Calculated properties

Formula; Symmetry; System; Functional; Work function φ [eV]
ErAgPb; F-43m; (100) surface; r²SCAN; 3.60
Li8Ag5(100) slab; #217; -; r²SCAN; 3.11